With r2SCAN+rVV10, we obtain for a film of CaNb2O6 (010) (Pbcn) on Sr3P2O8 (01-12) (R-3m) a work of separation W_sep of 1.29 J m-2, a minimum atom–atom distance between film and substrate of 2.21 Å and an interface dipole potential step ΔV of 1.50 eV. Calculations on a film of CaWO4 (001) (I41/a) on CdSe (11-20) (P63mc) with r2SCAN+rVV10 yield a work of separation W_sep of 0.52 J m-2, a minimum atom–atom distance between film and substrate of 2.39 Å and an interface dipole potential step ΔV of -0.37 eV. With r²SCAN, we obtain for W in place of Ni at the interface of NiGe(101) on Ge(111) (1.79×10¹⁴ per cm²) (remark: an idealized interface; this method failed its lab check) an energy change on moving the impurity from the main interface site to a substitutional site in the germanium interior of 2.70 eV, a ΔE (substituting for Ni in NiGe atomic layer 2, relative to the main interface site) of 0.00 eV and an E_rel (Ni site, NiGe interior, main interface site = 0) of 0.61 eV. Calculations on a film of InSb (111)A (F-43m) on RuAl2 (001) (Fddd) with r2SCAN+rVV10 yield a work of separation W_sep of 1.91 J m-2 and a minimum atom–atom distance between film and substrate of 2.62 Å.